{"formula": "Cu2O(100) with a bridging OH density of 5.6 nm⁻², as a model of the native oxide on Cu", "case": "reaction O-H* + HfCl4 → O-HfCl3* + HCl at a full inhibitor layer of acetylacetone (enol) (bound by Hacac + OH* → C5H7O2* + H2O; 2.8 per nm²), less one molecule per cell,, 1.43 nm² cell", "xc": "r²SCAN+rVV10", "remark": "the inhibitors move aside, over an unknown barrier", "Bader charge of the reacting O atom at the transition state [e]": -1.23, "Bader charge of the reacting H atom at the transition state [e]": 0.44, "Bader charge of the reacting Hf atom at the transition state [e]": 2.53, "Bader charge of the reacting Cl atom at the transition state [e]": -0.53}
{"formula": "amorphous HfO2 surface with an OH density of 6.7 nm⁻²", "case": "reaction [C4H7O2]* + HfCl4 → Cl* + [C4H7O2]HfCl3* at a full inhibitor layer of butanoic acid (bound by nPrCOOH + OH* → C4H7O2* + H2O; 5.0 per nm²), 1.19 nm² cell", "xc": "r²SCAN+rVV10", "remark": "an unconfirmed saddle; one patch of a glass that a learned potential made", "Bader charge of the reacting O atom at the transition state [e]": -1.28, "Bader charge of the reacting Cl atom at the transition state [e]": -0.59}
{"formula": "amorphous MoO3 surface bearing 4.1 OH groups per square nanometer, a model of the native oxide on Mo metal", "case": "reaction [C4H10O3P]* + Ru(tmm)(CO)3 → [C4H10O3P]Ru(tmm)(CO)2* + CO (Ru(tmm)(CO)3 = tricarbonyl(trimethylenemethane)ruthenium) at a full inhibitor layer of butylphosphonic acid (bound by BuPO3H2 + OH* → PC4H10O3* + H2O; 3.4 per nm²), 1.46 nm² cell", "xc": "r²SCAN+rVV10", "remark": "an unconfirmed saddle; one patch of a glass that a learned potential made", "Bader charge of the reacting O atom at the transition state [e]": -1.51, "Bader charge of the reacting Ru atom at the transition state [e]": 0.90, "Bader charge of the reacting C atom at the transition state [e]": 1.15}
{"formula": "amorphous SiO2 with 4.1 OH per nm²", "case": "reaction Ir(MeCp)(chd) → Ir(MeCp)* + chd (Ir(MeCp)(chd) = (1,3-cyclohexadiene)(methylcyclopentadienyl)iridium), 1.45 nm² cell", "xc": "r²SCAN+rVV10", "remark": "one patch of a glass that a learned potential made; the slab has a lower form", "Bader charge of the reacting O atom at the transition state [e]": -1.68, "Bader charge of the reacting Ir atom at the transition state [e]": 0.47}
{"formula": "bare Pt(111)", "case": "reaction C5H7O2* + H2O → Hacac + OH* at a full inhibitor layer of acetylacetone (enol) (bound by Hacac → C5H7O2* + ½ H2; 2.4 per nm²), 1.67 nm² cell", "xc": "r²SCAN+rVV10", "Bader charge of the reacting O atom at the transition state [e]": -1.05, "Bader charge of the reacting H atom at the transition state [e]": 0.42}
{"formula": "a-TiO2/O-Mo(PhEt)(PhEt·H)* with 4.1 OH nm⁻², formed via O-H* + Mo(PhEt)2 → O-Mo(PhEt)(PhEt·H)*", "case": "reaction Mo(PhEt)(PhEt·H)* + H2 → MoH(PhEt)(PhEt·H)* + H* (with that H on an atom that held the fragment), 1.46 nm² cell", "xc": "r²SCAN+rVV10", "remark": "one patch of a glass that a learned potential made; the precursor's own reaction is doubtful", "Bader charge of the reacting O atom at the transition state [e]": -1.02, "Bader charge of the reacting Mo atom at the transition state [e]": 1.34}
{"formula": "clean (100) surface of TiN", "case": "reaction [CH3O3S]* + Mo(CO)6 → [CH3O3S]Mo(CO)5* + CO at a full inhibitor layer of methanesulfonic acid (bound by MeSO3H → CH3SO3* + ½ H2; 5.6 per nm²), 1.78 nm² cell", "xc": "r²SCAN+rVV10", "Bader charge of the reacting O atom at the transition state [e]": -1.40, "Bader charge of the reacting Mo atom at the transition state [e]": 1.41, "Bader charge of the reacting C atom at the transition state [e]": 1.18}
{"formula": "amorphous Ta2O5 at 4.7 OH·nm⁻² bearing the O-Ru(EtCp)* species left when Ru(EtCp)(dmpd) reacts with O-H* and loses its dmpd ligand as Hdmpd", "case": "reaction Ru(EtCp)* + H2 → RuH(EtCp)* + H* (with that H on an atom that held the fragment), 1.27 nm² cell", "xc": "r²SCAN+rVV10", "remark": "one patch of a glass that a learned potential made; the precursor's own reaction is doubtful; the slab has a lower form", "Bader charge of the reacting O atom at the transition state [e]": -1.24, "Bader charge of the reacting Ru atom at the transition state [e]": 0.69}
{"formula": "bare Co(0001)", "case": "reaction [C4H9O3P]H* + Hf(NMe2)4 → [C4H9O3P]Hf(NMe2)3* + HNMe2 (Hf(NMe2)4 = tetrakis(dimethylamido)hafnium) at a full inhibitor layer of butylphosphonic acid (bound by BuPO3H2 → PC4H10O3* + ½ H2; 5.4 per nm²), less one molecule per cell,, 1.47 nm² cell", "xc": "r²SCAN+rVV10", "remark": "an unconfirmed saddle", "Bader charge of the reacting O atom at the transition state [e]": -1.49, "Bader charge of the reacting H atom at the transition state [e]": 0.57, "Bader charge of the reacting Hf atom at the transition state [e]": 2.39, "Bader charge of the reacting N atom at the transition state [e]": -1.28}
{"formula": "amorphous WO3 with 4.1 OH/nm² (model of the native oxide on W)", "case": "reaction O-H* + Mo(cht)(CO)3 → O-Mo(CO)3(cht·H)* (Mo(cht)(CO)3 = tricarbonyl(cycloheptatriene)molybdenum), 1.46 nm² cell", "xc": "r²SCAN+rVV10", "remark": "one patch of a glass that a learned potential made", "Bader charge of the reacting O atom at the transition state [e]": -1.03, "Bader charge of the reacting H atom at the transition state [e]": 0.42, "Bader charge of the reacting Mo atom at the transition state [e]": 1.41, "Bader charge of the reacting C atom at the transition state [e]": -0.25}
{"formula": "bare Cu(111)", "case": "reaction C5H7N2* + H2O → IMe + OH* at a full inhibitor layer of 1,3-dimethylimidazol-2-ylidene (bound by IMe → C5H7N2* + ½ H2; 3.4 per nm²), 1.48 nm² cell", "xc": "r²SCAN+rVV10", "Bader charge of the reacting O atom at the transition state [e]": -1.18, "Bader charge of the reacting H atom at the transition state [e]": 0.49}
{"formula": "hydroxylated rutile SnO2(110), with 4.7 terminal OH and 4.7 bridging OH per nm²", "case": "reaction Ru(dmbd)(CO)3 → Ru(dmbd)(CO)2* + CO (Ru(dmbd)(CO)3 = tricarbonyl(2,3-dimethylbutadiene)ruthenium), 1.29 nm² cell", "xc": "r²SCAN+rVV10", "remark": "sensitive to the slab's thickness", "Bader charge of the reacting O atom at the transition state [e]": -1.24, "Bader charge of the reacting Ru atom at the transition state [e]": 0.92, "Bader charge of the reacting C atom at the transition state [e]": 1.12}
{"formula": "amorphous Al2O3 surface with an OH density of 7.2 nm⁻²", "case": "reaction O-H* + MoCl5 → O-MoCl4* + HCl at a full inhibitor layer of trimethoxy(phenyl)silane (bound by SiPh(OMe)3 + H* → SiC8H11O2* + CH4O; 1.8 per nm²), 1.11 nm² cell", "xc": "r²SCAN+rVV10", "remark": "one patch of a glass that a learned potential made; the slab has a lower form", "Bader charge of the reacting O atom at the transition state [e]": -1.29, "Bader charge of the reacting H atom at the transition state [e]": 0.49, "Bader charge of the reacting Mo atom at the transition state [e]": 2.20, "Bader charge of the reacting Cl atom at the transition state [e]": -0.50}
{"formula": "amorphous Si2N2O with 1.7 NH2, 3.4 OH and 3.4 NH per nm²", "case": "reaction O-H* + Hf(NMe2)4 → O-Hf(NMe2)3* + HNMe2 (Hf(NMe2)4 = tetrakis(dimethylamido)hafnium) at a full inhibitor layer of (dimethylamino)trimethylsilane (bound by SiMe3(NMe2) + H* → SiC3H9* + C2H7N; 2.5 per nm²), less one molecule per cell,, 1.18 nm² cell", "xc": "r²SCAN+rVV10", "remark": "one patch of a glass that a learned potential made; the slab has a lower form", "Bader charge of the reacting O atom at the transition state [e]": -1.52, "Bader charge of the reacting H atom at the transition state [e]": 0.58, "Bader charge of the reacting Hf atom at the transition state [e]": 2.45, "Bader charge of the reacting N atom at the transition state [e]": -1.26}
{"formula": "amorphous InGaZnO4 with 6.9 OH per nm²", "case": "reaction Hf(NEtMe)4 → Hf(NEtMe)3* + NEtMe* (Hf(NEtMe)4 = tetrakis(ethylmethylamido)hafnium), 2.33 nm² cell", "xc": "r²SCAN+rVV10", "remark": "one patch of a glass that a learned potential made; the slab has a lower form", "Bader charge of the reacting O atom at the transition state [e]": -1.27, "Bader charge of the reacting Zn atom at the transition state [e]": 1.32, "Bader charge of the reacting Hf atom at the transition state [e]": 2.51, "Bader charge of the reacting N atom at the transition state [e]": -1.25}
{"formula": "amorphous-like RuO2 layer on Ru(0001) with 3.8 surface OH per nm² (modelling Ru's native oxide)", "case": "reaction O-H* + Hf(NMe2)4 → O-Hf(NMe2)3* + HNMe2 (Hf(NMe2)4 = tetrakis(dimethylamido)hafnium) at a full inhibitor layer of acetylacetone (enol) (bound by Hacac + OH* → C5H7O2* + H2O; 2.5 per nm²), less one molecule per cell,, 1.57 nm² cell", "xc": "r²SCAN+rVV10", "remark": "an unconfirmed saddle; one patch of a glass that a learned potential made; other bonds change too", "Bader charge of the reacting O atom at the transition state [e]": -0.94, "Bader charge of the reacting H atom at the transition state [e]": 0.43, "Bader charge of the reacting Hf atom at the transition state [e]": 2.54, "Bader charge of the reacting N atom at the transition state [e]": -1.14}